Simulation summary

## cubic monocalcium silicate perovskite
HSE06+BSE results
refractive index at 589 nm including excitonic effects: 1.927
experiment: CaSiO3 (wollastonite, P-1): refractive index = 1.61 (at 589 nm, anisotropic crystal)